Q: What does r2SCAN with HSE06 band edges give for Au on Y's site in YAl3N4 (Cm) (an ordered alloy)?
A: The zero phonon line (electron capture at charge 0) is 1.96 eV, the relaxation energy (electron capture at charge 0) is 0.63 eV, the mean phonon energy (electron capture at charge 0) is 60 meV, the classical barrier to nonradiative capture (electron capture at charge 0) is 0.71 eV and the emission width at 300 K (electron capture at charge 0) is 0.50 eV.

Task: estimate the hybrid DFT (HSE06) result for a Li atom occupying an In lattice site (LiIn) in ordered In0.125Al0.875N (Cm) (alloy with an ordered atomic arrangement).
Answer: zero phonon line (electron capture at charge -1) 2.76 eV, relaxation energy (electron capture at charge -1) 0.82 eV, mean phonon energy (electron capture at charge -1) 73 meV, lower bound on the Huang Rhys factor (electron capture at charge -1) 11.2, classical barrier to nonradiative capture (electron capture at charge -1) 1.15 eV and emission peak if radiative (electron capture at charge -1) 1.94 eV

Q: What does r2SCAN with HSE06 band edges give for interstitial W in Ga3AlP4 (P-43m) (an ordered alloy) (remark: a lower state may be missing)?
A: The zero phonon line (electron capture at charge +1) is 1.18 eV, the relaxation energy (electron capture at charge +1) is 0.14 eV, the mean phonon energy (electron capture at charge +1) is 33 meV, the lower bound on the Huang Rhys factor (electron capture at charge +1) is 4.1, the classical barrier to nonradiative capture (electron capture at charge +1) is 2.01 eV and the emission width at 300 K (electron capture at charge +1) is 0.21 eV.

Q: What does DD-RSH-CAM give for a Ni interstitial (Ni_i) in ordered AlSb0.75As0.25 (P-43m) (alloy with an ordered atomic arrangement) (remark: a lower state may be missing; this method missed its lab check on levels)?
A: The zero phonon line (electron capture at charge +2) is 1.04 eV, the relaxation energy (electron capture at charge +2) is 0.09 eV, the emission peak if radiative (electron capture at charge +2) is 0.95 eV and the emission width at 300 K (electron capture at charge +2) is 0.16 eV.

Task: estimate the hybrid DFT (HSE06) result for Pt on Ga's site in GaAlSb2 (P-4m2) (an ordered alloy) (remark: a lower state may be missing).
Answer: zero phonon line (electron capture at charge 0) 0.62 eV, relaxation energy (electron capture at charge 0) 0.12 eV, mean phonon energy (electron capture at charge 0) 20 meV, lower bound on the Huang Rhys factor (electron capture at charge 0) 5.9, classical barrier to nonradiative capture (electron capture at charge 0) 0.53 eV and emission peak if radiative (electron capture at charge 0) 0.50 eV

Task: estimate the DD-RSH-CAM result for an Ir atom occupying a Ga lattice site (IrGa) in α-gallium sesquioxide.
Answer: zero phonon line (hole capture at charge 0) 3.10 eV, relaxation energy (hole capture at charge 0) 0.87 eV, mean phonon energy (hole capture at charge 0) 76 meV, lower bound on the Huang Rhys factor (hole capture at charge 0) 11.4, classical barrier to nonradiative capture (hole capture at charge 0) 1.43 eV and emission peak if radiative (hole capture at charge 0) 2.23 eV

Task: estimate the DD-RSH-CAM result for a N interstitial (N_i) in cubic scandium sesquioxide (remark: a lower state may be missing; this method missed its lab check on levels).
Answer: zero phonon line (hole capture at charge -1) 3.88 eV, relaxation energy (hole capture at charge -1) 1.45 eV, mean phonon energy (hole capture at charge -1) 92 meV, lower bound on the Huang Rhys factor (hole capture at charge -1) 15.7, classical barrier to nonradiative capture (hole capture at charge -1) 1.02 eV and emission peak if radiative (hole capture at charge -1) 2.43 eV

Task: estimate the DD-RSH-CAM result for a Ni interstitial (Ni_i) in ordered Mg0.5Zn0.5O (Pmc2_1) (alloy with an ordered atomic arrangement) (remark: a lower state may be missing; this method missed its lab check on levels).
Answer: zero phonon line (hole capture at charge +1) 5.10 eV, relaxation energy (hole capture at charge +1) 1.75 eV, mean phonon energy (hole capture at charge +1) 53 meV, lower bound on the Huang Rhys factor (hole capture at charge +1) 33.0, classical barrier to nonradiative capture (hole capture at charge +1) 1.60 eV and emission peak if radiative (hole capture at charge +1) 3.35 eV

Q: What does hybrid DFT (HSE06) give for a B atom occupying a Si lattice site (BSi) in 3C-carborundum (remark: not checked against measurements)?
A: The zero phonon line (electron capture at charge 0) is 1.88 eV, the relaxation energy (electron capture at charge 0) is 0.94 eV, the mean phonon energy (electron capture at charge 0) is 61 meV, the lower bound on the Huang Rhys factor (electron capture at charge 0) is 15.3, the classical barrier to nonradiative capture (electron capture at charge 0) is 0.24 eV and the emission peak if radiative (electron capture at charge 0) is 0.94 eV.

Task: estimate the r2SCAN with HSE06 band edges result for Rh on Mg's site in MgAl2O4 spinel (Fd-3m).
Answer: zero phonon line (electron capture at charge +1) 4.69 eV, relaxation energy (electron capture at charge +1) 1.29 eV, mean phonon energy (electron capture at charge +1) 77 meV, lower bound on the Huang Rhys factor (electron capture at charge +1) 16.6, classical barrier to nonradiative capture (electron capture at charge +1) 2.25 eV and emission width at 300 K (electron capture at charge +1) 0.78 eV

Q: What does r2SCAN with HSE06 band edges give for a Co atom occupying an Al lattice site (CoAl) in ordered AlSb0.125As0.875 (F-43m) (ordered alloy, 16e site, first shell of 3 As and 1 Sb atoms, mean neighbour distance 2.49 Å) (remark: this method missed its lab check on levels)?
A: The zero phonon line (electron capture at charge 0) is 0.89 eV, the relaxation energy (electron capture at charge 0) is 0.15 eV, the mean phonon energy (electron capture at charge 0) is 37 meV, the lower bound on the Huang Rhys factor (electron capture at charge 0) is 4.1, the classical barrier to nonradiative capture (electron capture at charge 0) is 0.91 eV and the emission width at 300 K (electron capture at charge 0) is 0.22 eV.

Task: estimate the hybrid DFT (HSE06) result for interstitial Fe in GaAl3P4 (P-43m) (an ordered alloy) (remark: a lower state may be missing; this method missed its lab check on levels).
Answer: zero phonon line (electron capture at charge +2) 1.67 eV, relaxation energy (electron capture at charge +2) 0.15 eV, emission peak if radiative (electron capture at charge +2) 1.52 eV and emission width at 300 K (electron capture at charge +2) 0.23 eV

Q: What does r2SCAN+rVV10 with HSE06 band edges give for a Si atom occupying a Pb lattice site (SiPb) in rock-salt lead monoselenide (Fm-3m) (remark: this method missed its lab check on levels)?
A: The zero phonon line (electron capture at charge +1) is 0.55 eV, the relaxation energy (electron capture at charge +1) is 0.43 eV and the classical barrier to nonradiative capture (electron capture at charge +1) is 0.01 eV.

Task: estimate the DD-RSH-CAM result for Mo on Mg's site in MgZn3Se4 (P-43m) (an ordered alloy).
Answer: zero phonon line (hole capture at charge 0) 1.90 eV, relaxation energy (hole capture at charge 0) 0.48 eV, mean phonon energy (hole capture at charge 0) 22 meV, lower bound on the Huang Rhys factor (hole capture at charge 0) 21.9, classical barrier to nonradiative capture (hole capture at charge 0) 1.07 eV and emission peak if radiative (hole capture at charge 0) 1.43 eV

Q: What does r2SCAN with HSE06 band edges give for a Nb atom occupying a Ta lattice site (NbTa) in ferroelectric lithium metatantalate (remark: the carriers may be the host's own; a charge may not be stable)?
A: The zero phonon line (electron capture at charge +3) is 4.50 eV, the relaxation energy (electron capture at charge +3) is 1.33 eV, the mean phonon energy (electron capture at charge +3) is 78 meV, the lower bound on the Huang Rhys factor (electron capture at charge +3) is 17.0, the classical barrier to nonradiative capture (electron capture at charge +3) is 1.89 eV and the emission width at 300 K (electron capture at charge +3) is 0.80 eV.

Q: What does hybrid DFT (HSE06) give for a Ta atom occupying a Bi lattice site (TaBi) in rhombohedral dibismuth tritelluride (remark: a charge may not be stable; this method missed its lab check on levels)?
A: The zero phonon line (hole capture at charge +1) is 0.54 eV, the relaxation energy (hole capture at charge +1) is 0.12 eV, the emission peak if radiative (hole capture at charge +1) is 0.42 eV and the emission width at 300 K (hole capture at charge +1) is 0.19 eV.

Q: What does r2SCAN with HSE06 band edges give for Y on Ti's site in anatase TiO2 (I41/amd) (remark: this method missed its lab check on levels)?
A: The zero phonon line (electron capture at charge 0) is 2.79 eV, the relaxation energy (electron capture at charge 0) is 1.37 eV, the mean phonon energy (electron capture at charge 0) is 56 meV, the lower bound on the Huang Rhys factor (electron capture at charge 0) is 24.4, the classical barrier to nonradiative capture (electron capture at charge 0) is 0.37 eV and the emission width at 300 K (electron capture at charge 0) is 0.73 eV.

Task: estimate the hybrid DFT (HSE06) result for an Ag atom occupying a Si lattice site (AgSi) in hafnon (hafnium(IV) silicate).
Answer: zero phonon line (electron capture at charge -1) 4.19 eV, relaxation energy (electron capture at charge -1) 0.89 eV, mean phonon energy (electron capture at charge -1) 86 meV, lower bound on the Huang Rhys factor (electron capture at charge -1) 10.3, classical barrier to nonradiative capture (electron capture at charge -1) 3.09 eV and emission peak if radiative (electron capture at charge -1) 3.31 eV

Q: What does hybrid DFT (HSE06) give for Cr on As's site in monoclinic As2Se3 (P21/c) (on the 4e site with 3 Se neighbours at a mean 2.42 Å) (remark: this method missed its lab check on levels)?
A: The zero phonon line (hole capture at charge -1) is 1.25 eV, the relaxation energy (hole capture at charge -1) is 0.34 eV, the mean phonon energy (hole capture at charge -1) is 20 meV, the lower bound on the Huang Rhys factor (hole capture at charge -1) is 16.5, the classical barrier to nonradiative capture (hole capture at charge -1) is 0.63 eV and the emission peak if radiative (hole capture at charge -1) is 0.92 eV.

Q: What does hybrid DFT (HSE06) give for a B atom occupying a P lattice site (BP) in ordered In0.5Al0.5P (P-4m2)?
A: The zero phonon line (electron capture at charge -1) is 1.26 eV, the relaxation energy (electron capture at charge -1) is 0.30 eV, the mean phonon energy (electron capture at charge -1) is 37 meV, the lower bound on the Huang Rhys factor (electron capture at charge -1) is 8.1, the classical barrier to nonradiative capture (electron capture at charge -1) is 0.76 eV and the emission peak if radiative (electron capture at charge -1) is 0.96 eV.

Q: What does DD-RSH-CAM give for an Ag atom occupying a Zr lattice site (AgZr) in ordered Hf0.5Zr0.5O2 (P-1) (alloy with an ordered atomic arrangement)?
A: The zero phonon line (hole capture at charge -3) is 3.45 eV, the relaxation energy (hole capture at charge -3) is 1.22 eV, the mean phonon energy (hole capture at charge -3) is 59 meV, the lower bound on the Huang Rhys factor (hole capture at charge -3) is 20.7, the classical barrier to nonradiative capture (hole capture at charge -3) is 1.02 eV and the emission peak if radiative (hole capture at charge -3) is 2.23 eV.

Q: What does DD-RSH-CAM give for a Cr atom occupying a Mg lattice site (CrMg) in ordered Mg0.125Zn0.875Se (F-43m) (alloy with an ordered atomic arrangement) (remark: this method missed its lab check on levels)?
A: The zero phonon line (electron capture at charge +1) is 2.73 eV, the relaxation energy (electron capture at charge +1) is 0.41 eV, the mean phonon energy (electron capture at charge +1) is 26 meV, the lower bound on the Huang Rhys factor (electron capture at charge +1) is 15.8, the classical barrier to nonradiative capture (electron capture at charge +1) is 3.26 eV and the emission peak if radiative (electron capture at charge +1) is 2.32 eV.

Q: What does DD-RSH-CAM give for a Br atom occupying an O lattice site (BrO) in tetragonal perovskite barium metatitanate (1b site, CN = 2 (Ti), d_avg = 2.05 Å) (remark: the perfect host is probably unstable at 0 K; this method missed its lab check on levels)?
A: The zero phonon line (hole capture at charge 0) is 3.50 eV, the relaxation energy (hole capture at charge 0) is 0.89 eV, the mean phonon energy (hole capture at charge 0) is 83 meV, the lower bound on the Huang Rhys factor (hole capture at charge 0) is 10.7, the classical barrier to nonradiative capture (hole capture at charge 0) is 1.91 eV and the emission peak if radiative (hole capture at charge 0) is 2.61 eV.

Task: estimate the hybrid DFT (HSE06) result for a Ca atom occupying a Ga lattice site (CaGa) in zinc-blende gallium monophosphide (F-43m) (remark: a charge may not be stable; not checked against measurements).
Answer: zero phonon line (electron capture at charge 0) 1.91 eV, relaxation energy (electron capture at charge 0) 0.34 eV, mean phonon energy (electron capture at charge 0) 25 meV, lower bound on the Huang Rhys factor (electron capture at charge 0) 13.6, classical barrier to nonradiative capture (electron capture at charge 0) 1.84 eV and emission peak if radiative (electron capture at charge 0) 1.58 eV

Q: What does r2SCAN with HSE06 band edges give for a W atom occupying an Al lattice site (WAl) in ordered In0.25Al0.75As (P-43m) (alloy with an ordered atomic arrangement)?
A: The zero phonon line (hole capture at charge 0) is 1.28 eV, the relaxation energy (hole capture at charge 0) is 0.17 eV, the mean phonon energy (hole capture at charge 0) is 28 meV, the lower bound on the Huang Rhys factor (hole capture at charge 0) is 6.1, the classical barrier to nonradiative capture (hole capture at charge 0) is 1.81 eV and the emission width at 300 K (hole capture at charge 0) is 0.23 eV.

Q: What does hybrid DFT (HSE06) give for Re on Ga's site in CuAu-ordered GaAlAs2 (P-4m2) (an ordered alloy)?
A: The zero phonon line (electron capture at charge +1) is 1.29 eV, the relaxation energy (electron capture at charge +1) is 0.08 eV, the emission peak if radiative (electron capture at charge +1) is 1.20 eV and the emission width at 300 K (electron capture at charge +1) is 0.15 eV.

Q: What does r2SCAN with HSE06 band edges give for a Fe atom occupying a B lattice site (FeB) in Al7 B1 N8 (Cm) (alloy with an ordered atomic arrangement) (remark: this method missed its lab check on levels)?
A: The zero phonon line (hole capture at charge -1) is 3.24 eV, the relaxation energy (hole capture at charge -1) is 0.66 eV, the mean phonon energy (hole capture at charge -1) is 84 meV, the lower bound on the Huang Rhys factor (hole capture at charge -1) is 7.9, the classical barrier to nonradiative capture (hole capture at charge -1) is 2.52 eV and the emission width at 300 K (hole capture at charge -1) is 0.57 eV.

Task: estimate the hybrid DFT (HSE06) result for Bi substituting for Al in ordered In$_{0.75}$Al$_{0.25}$As (P-43m) (an ordered alloy).
Answer: zero phonon line (hole capture at charge 0) 0.70 eV, relaxation energy (hole capture at charge 0) 0.12 eV, mean phonon energy (hole capture at charge 0) 22 meV, lower bound on the Huang Rhys factor (hole capture at charge 0) 5.3, classical barrier to nonradiative capture (hole capture at charge 0) 0.69 eV and emission peak if radiative (hole capture at charge 0) 0.58 eV

Q: What does DD-RSH-CAM give for Bi on Se's site in MgZnSe2 (P-4m2) (an ordered alloy) (remark: this method missed its lab check on levels)?
A: The zero phonon line (hole capture at charge -1) is 2.20 eV, the relaxation energy (hole capture at charge -1) is 0.51 eV, the mean phonon energy (hole capture at charge -1) is 29 meV, the lower bound on the Huang Rhys factor (hole capture at charge -1) is 17.6, the classical barrier to nonradiative capture (hole capture at charge -1) is 1.42 eV and the emission peak if radiative (hole capture at charge -1) is 1.70 eV.